Simulation summary

When the reaction [CH2O]* + Mo(PhEt)2 → [CH2O]Mo(PhEt)* + PhEt (Mo(PhEt)2 = bis(ethylbenzene)molybdenum) at a full inhibitor layer of trimethoxy(propyl)silane (bound by Si(nPr)(OMe)3 → SiC5H13O2* + CH2O* + ½ H2; 2.0 per nm²) on clean (110) facet of W (1.48 nm² supercell, gas pressure 10 Pa) is calculated with transition-state theory on r2SCAN+rVV10 (remark: not checked against measurements; from a constrained structure, not a true saddle; the true top may be higher; with estimated vibrations), the log10 of the site-normalized net reaction rate in s⁻¹ at 150 °C, with competing channels neglected is -18.6, the log10 of the site-normalized net reaction rate in s⁻¹ at 250 °C, with competing channels neglected is -15.6 and the log10 of the site-normalized net reaction rate in s⁻¹ at 350 °C, with competing channels neglected is -13.6.

We ran transition-state theory on r2SCAN+rVV10 on the reaction [C2H3O2]* + RuCp2 → C5H5* + [C2H3O2]Ru(C5H5) (RuCp2 = bis(cyclopentadienyl)ruthenium) at a full inhibitor layer of acetic acid (bound by AcOH + OH* → C2H3O2* + H2O; 3.4 per nm²), less one molecule per cell, on amorphous SiO2 with 4.1 OH per nm² (1.45 nm² cell, gas at 10 Pa) (remark: not checked against measurements; from a constrained structure, not a true saddle; one patch of a glass that a learned potential made; the slab has a lower form; with estimated vibrations) and found that its log10 of the site-normalized net reaction rate in s⁻¹ at 150 °C, with competing channels neglected is -30.0, its log10 of the site-normalized net reaction rate in s⁻¹ at 250 °C, with competing channels neglected is -24.4 and its log10 of the site-normalized net reaction rate in s⁻¹ at 350 °C, with competing channels neglected is -20.6.